We ran r²SCAN on hexagonal ordered Hf₀.₅Ti₀.₅P (P-6m2) and found that its resistivity times mean free path along worst axis is 38.8 ×10⁻¹⁶ Ω m².